First-principles data

We ran optB88-vdW//rev-vdW-DF2 on Al(CH3)3* → Al(CH3)2* + CH3* on the Al/Sc-terminated Al3Sc(111) surface with 16.4 preadsorbed Al atoms/nm² (surface cell area 1.16 nm²) (remark: this method puts whole depositions too far uphill; the surface itself rearranges; an adsorbed state may be short-lived; the layer rearranges into a lower form than its reference) and found that its reaction energy with each species adsorbed separately is -0.29 eV. When the reaction [CHO2]* + HfCl4 → Cl* + [CHO2]HfCl3 at a full inhibitor layer of HCOOH (bound by HCOOH + OH* → CHO2* + H2O; 4.1 per nm²) on amorphous SiO2 surface bearing 4.1 OH groups per nm² (1.45 nm² supercell) is calculated with rev-vdW-DF2//r2SCAN+rVV10 (remark: not checked against measurements; one patch of a glass that a learned potential made; the slab has a lower form), the reaction energy to the adsorbed products, relative to the separated reactants is -0.62 eV and the ΔE, separated reactants → separated products is 0.16 eV. We ran optB88-vdW//rev-vdW-DF2 on *CHC → *C2 + *H over Cu(111) (remark: not checked against measurements) and found that its reaction energy with each species adsorbed separately is 0.57 eV. When the reaction GeH3* → GeH* + H2(g) (elimination from an adsorbed fragment; the group's H leaves with one of its own H atoms) at two bonded surface atoms (Ge-GeH3 and Ge-H) on otherwise H-terminated Ge(110) (1.36 nm² surface cell) is calculated with ωB97M-V//r2SCAN+rVV10 with a CCSD(T) cluster correction (remark: not checked against measurements; the surface rearranged as it relaxed), the reaction energy with products at infinite separation is 1.59 eV, the ΔEr to the adsorbed product state, prior to desorption is 1.47 eV and the energy of desorption of the gaseous product is 0.12 eV. We ran r2SCAN+rVV10//rev-vdW-DF2 on the reaction BF* + H* → HF* + B* on Ru(0001) (remark: not checked against measurements) and found that its reaction energy with each species adsorbed separately is 2.14 eV. We ran rev-vdW-DF2//r2SCAN+rVV10 on the reaction MoCl5 → MoCl4* + Cl* at a full inhibitor layer of 3-hexyne (bound by hexyne → C6H9* + ½ H2; 3.4 per nm²) on W (110), bare (1.48 nm² supercell) (remark: not checked against measurements; the inhibitors move aside, over an unknown barrier) and found that its reaction energy to the adsorbed products, relative to the separated reactants is -0.01 eV. When the reaction RuO4 → RuO3* + O* at a full inhibitor layer of 1,3-dimethylimidazol-2-ylidene (bound by IMe → C5H7N2* + ½ H2; 3.4 per nm²) on bare TiN(100) (1.78 nm² cell) is calculated with optB88-vdW//r2SCAN+rVV10 (remark: not checked against measurements; its electronic state is in doubt; other bonds change too), the reaction energy to the adsorbed products, relative to the separated reactants is -5.56 eV. When the reaction Si-H* + SiH3(NiPr2) → Si-SiH3* + HNiPr2 (ligand exchange on a hydrogen-ended surface) on Si0.5Ge0.5(100)-(2×1):H surface (one H per dimer atom) (1.22 nm² surface cell) is calculated with HSE06-D3(BJ)//r2SCAN+rVV10 (remark: not checked against measurements; one random arrangement of the alloy; the by-product is still bonded), the energy change from separated reactants to products still adsorbed on the surface is -0.26 eV and the energy of desorption of the gaseous product is 0.07 eV. We ran r2SCAN+rVV10//rev-vdW-DF2 on the reaction Ir(C2H4)2(Cp)* + O* → Ir(cyclo[CCHCHCHCH])(C2H4)2* + OH* on Ir(111) (remark: this method puts whole depositions too far uphill) and found that its reaction energy with each species adsorbed separately is -2.71 eV. When the reaction CH3C(O)CHC(CH2)O* + O* → CH2C(O)CHC(CH2)O* + OH* on Mo(111) is calculated with optB88-vdW//rev-vdW-DF2 (remark: not checked against measurements), the reaction energy with each species adsorbed separately is 0.31 eV. We ran optB88-vdW//rev-vdW-DF2 on Al(CH3)ClF* dissociation into AlClF* and CH3* on the Al/Ir-terminated IrAl(110) surface (remark: this method puts whole depositions too far uphill) and found that its reaction energy with each species adsorbed separately is -0.08 eV. When the reaction OH* + aniline → NHPh* + H2O (surface group's replacement) on hydroxylated monoclinic ZrO2(-111) surface with a bridging OH density of 4.5 nm⁻² (1.33 nm² surface cell) is calculated with rev-vdW-DF2//r2SCAN+rVV10 (remark: not checked against measurements; the product isn't quite the equation's), the energy of reaction between isolated reactants and isolated products is 0.13 eV, the energy change from separated reactants to products still adsorbed on the surface is -0.99 eV and the energy of desorption of the gaseous product is 1.11 eV. We ran r2SCAN+rVV10//rev-vdW-DF2 on the NH* + O* → OH* + N* step on the Al/Ni-terminated (110) facet of NiAl (remark: not checked against measurements) and found that its reaction energy with each species adsorbed separately is 0.81 eV. When the reaction N-H* + MoCp2H2 → N-MoH(C5H5)2* + H2 (MoCp2H2 = bis(cyclopentadienyl)dihydridomolybdenum) at a full inhibitor layer of acetylacetone (enol) (bound by Hacac + NH2* → C5H7O2* + NH3; 3.4 per nm²), less one molecule per cell, on NH2/NH-terminated amorphous Si3N4 (4.3 NH2/nm², 4.3 NH/nm²) (1.16 nm² supercell) is calculated with r2SCAN+rVV10 (remark: not checked against measurements; its edge-sharing tetrahedra may be unusually reactive; one patch of a glass that a learned potential made; the slab has a lower form), the reaction energy to the adsorbed products, relative to the separated reactants is 1.39 eV. When the elementary step CH3Cl* → CH3* + Cl* on the Si-terminated (210) surface of HfSi (cell with b < c < a) is calculated with optB88-vdW//rev-vdW-DF2 (remark: not checked against measurements), the reaction energy with each species adsorbed separately is -1.33 eV. We ran RPBE//rev-vdW-DF2 on the reaction TaBr* + H* → Ta* + HBr* on Si-terminated TaSi2(10-12) (remark: this method puts whole depositions too far uphill) and found that its reaction energy with each species adsorbed separately is 2.66 eV.